Calculated properties

We ran r2SCAN on HgIn4As4S [R3m] (remark: without LO-TO splitting) and found that its top optical phonon is 308 cm⁻¹.
We ran PET-OMat-S+D3(BJ) (machine-learned potential) on NaBO2 [Cmc21] (uniaxial strain ∥ [010]: +3%) (remark: doubtful: it relaxed to a cell whose proportions differ from the given one's by over 8%; without LO-TO splitting) and found that its top optical phonon is 1428 cm⁻¹.
When CdZn4S3Te2 [R3m] (+1.5% biaxial strain in the (11-20) plane, other dimensions held) is calculated with PET-OMAD-S (machine-learned potential) (remark: without LO-TO splitting), the top optical phonon is 313 cm⁻¹.
We ran MACE-MPA-0+D3(BJ) (machine-learned potential) on SrAgAsO4 [Cmcm] (in the unit cell of CaAgAsO4) (remark: without LO-TO splitting) and found that its top optical phonon is 847 cm⁻¹.
We ran PBEsol on ZnScSe2 [R-3m] (on the lattice of MgScSe2) (remark: without LO-TO splitting) and found that its top optical phonon is 270 cm⁻¹.
We ran PET-MAD-S 1.6 (machine-learned potential) on B3N2P [Imm2] (remark: without LO-TO splitting) and found that its top optical phonon is 1048 cm⁻¹.
We ran r2SCAN on MgGa2SiN4 [I-42m] (remark: without LO-TO splitting) and found that its top optical phonon is 808 cm⁻¹.
We ran HSE06 on Ba3OS2 [P-3m1] (uniaxially strained by +2.4% along [1-100], zero transverse strain) (remark: without LO-TO splitting) and found that its top optical phonon is 296 cm⁻¹.
We ran r2SCAN on Bi2O2Se [I4/mmm] (uniaxial strain ∥ [001]: +0.5%) (remark: without LO-TO splitting) and found that its top optical phonon is 434 cm⁻¹.
We ran PET-OMAD-S (machine-learned potential) on Be4CdSSe4 [Imm2] (remark: without LO-TO splitting) and found that its top optical phonon is 554 cm⁻¹.
We ran PET-OMAD-S (machine-learned potential) on La2LiZnSi2 [P-6m2] (remark: without LO-TO splitting) and found that its top optical phonon is 436 cm⁻¹.
When GaAlB3N5 [R3m] (P = 10 GPa) is calculated with r2SCAN (remark: without LO-TO splitting), the top optical phonon is 1272 cm⁻¹.
We ran PBEsol on Co4Ti3Al [Im-3m] (in the unit cell of Co4Ti3Fe) (remark: without LO-TO splitting) and found that its top optical phonon is 357 cm⁻¹.
We ran SevenNet-0 (machine-learned potential) on Ta2WO8 [Cm] (remark: doubtful; without LO-TO splitting) and found that its top optical phonon is 892 cm⁻¹.
When LaZr3N4 [Cmmm] is calculated with PBEsol (remark: without LO-TO splitting), the top optical phonon is 590 cm⁻¹.
We ran MACE-MPA-0 (machine-learned potential) on V8SiGe3 [P422] (remark: without LO-TO splitting) and found that its top optical phonon is 302 cm⁻¹.
When Ca2PtP [Amm2] is calculated with PET-OMat-S (machine-learned potential) (remark: without LO-TO splitting), the top optical phonon is 287 cm⁻¹.
When ZrAg5Sb [P4/mmm] is calculated with HSE06 (remark: without LO-TO splitting), the top optical phonon is 168 cm⁻¹.
When AlInGaBAs4 [Pm] is calculated with LDA (remark: without LO-TO splitting), the top optical phonon is 577 cm⁻¹.
When YScSe2 [P4/mmm] is calculated with PBEsol (remark: without LO-TO splitting), the top optical phonon is 239 cm⁻¹.
When GeSi2 [P3m1] is calculated with PBEsol (remark: without LO-TO splitting), the top optical phonon is 488 cm⁻¹.
We ran HSE06 on Na2NiZnO4 [P2/m] (-2.4% uniaxial strain along [100]) (remark: without LO-TO splitting) and found that its top optical phonon is 596 cm⁻¹.
When InGa2AlO6 [R-3] (+1.5% biaxial strain in the (0001) plane) is calculated with r2SCAN+D3(BJ)-ATM (remark: without LO-TO splitting), the top optical phonon is 681 cm⁻¹.
We ran r2SCAN on CdLiVO4 [Cmcm] (at 5 GPa) (remark: without LO-TO splitting) and found that its top optical phonon is 889 cm⁻¹.